Computed values

Compound  Symmetry  System  Method  Remark  Distance between Rh and its nearest neighbor O in the +5 charge state [Å]  Δr(Rh) from the lattice site, q = +5 [Å]  Distance between Rh and its nearest neighbor O in the +3 charge state [Å]  Δr(Rh) from the lattice site, q = +3 [Å]  Distance between Rh and its nearest neighbor O in the +1 charge state [Å]  Δr(Rh) from the lattice site, q = +1 [Å]
ordered Hf₀.₅Zr₀.₅O₂  P1̄, triclinic  rhodium at the zirconium position (RhZr), ordered phase of the alloy  DD-RSH-CAM  this charge state isn't settled  1.84  0.30  1.85  0.44  1.91  0.29